First-principles data

- thermal ALD of molybdenum on Mo(110) with MoI4 as the precursor, followed by O2 and then NH3, doses: 10 Pa for 2 s then 100 Pa for 10 s then 100 Pa for 10 s, with 5 s purges: a mean-field microkinetic model on r2SCAN+rVV10//rev-vdW-DF2 (worse than guessing on published processes) (remark: this model missed its lab check; saturation is unsure, as dense layers rebuild the surface; no growth of Mo, with solid MoO2 favoured; that may be false, as this functional puts deposition too far uphill) net Mo growth per cycle at 100 °C 0.00 atoms/nm², net Mo growth per cycle at 200 °C 0.00 atoms/nm², net Mo growth per cycle at 300 °C 0.00 atoms/nm², net Mo growth per cycle at 400 °C 0.00 atoms/nm²